First-principles data

Crystal	Symmetry	Case	Method	Remark	Result
gaseous PO(OMe)2	-	name: dimethoxooxophosphorus	ωB97M-V//ωB97X-D3(BJ)	-	proportion of O 2p character in the vertically ionised molecular orbital 44 %; proportion of P 3p character in the vertically ionised molecular orbital 24 %; proportion of P 3s character in the vertically ionised molecular orbital 20 %; residual weight of the vertically ionized orbital after projecting out the occupied free-atom shells 6 %; RMS radius of the orbital vacated by vertical ionization 1.6 Å
monoclinic HfO₂	#14	In_Hf center, charge +1, spin 1, about C1 symmetry, nucleus: Hf with 7 O at 2.04 to 2.20 Å, 2.14 Å from the atom with the most spin	r2SCAN on HSE06 geometries	a lower, rearranged state exists; the isotropic part lacks core polarization	isotropic component of the ¹⁷⁷Hf hyperfine tensor -9.19 MHz; ¹⁷⁷Hf anisotropic hyperfine parameter b (A∥ = a + 2b) -0.32 MHz
gas-phase reaction B(allyl)Me2 → BMe2 + allyl	-	-	a collision-limit estimate on ωB97M(2)//PBE0-D3(BJ)	not checked against measurements	common logarithm of an upper bound on the high-pressure-limit rate constant in s⁻¹ at 200 °C -22.0; common logarithm of an upper bound on the high-pressure-limit rate constant in s⁻¹ at 300 °C -14.8; common logarithm of an upper bound on the high-pressure-limit rate constant in s⁻¹ at 400 °C -9.8
Nb(110) with a terrace Br density of 3.3 per nm²	-	etch step *NbBr + *Br → NbBr2(g) (the Nb is an adatom, and takes Br from the terrace), 1.23 nm² surface cell	r2SCAN+rVV10	not checked against measurements	ΔE to the adsorbed final state, prior to desorption -0.13 eV